{"formula": "PtNiTa", "sg": "Amm2", "case": "periodic 1/1 multilayer", "xc": "MS2", "remark": "doubtful: it includes the strain energy of another functional's geometry", "enthalpy of formation [eV/atom]": -0.48}
{"formula": "Ir2Si", "sg": "Pnma", "xc": "MS1", "remark": "doubtful: it includes the strain energy of another functional's geometry", "enthalpy of formation [eV/atom]": -0.38}